With r2SCAN+SOC, we obtain for the (100) surface of Ta5Au (Cmmm) (5.1 Å film) (remark: doubtful: it includes the strain energy of another functional's geometry) a γ_surf of 2.8 J/m².
With r2SCAN-L, we obtain for W incorporated on the Sn sublattice in O4SnSr2 (Cmce) (1 in 4) a total magnetic moment per cell of 2 Bohr magnetons and a largest local spin magnetic moment μ_spin of 1.430 Bohr magnetons.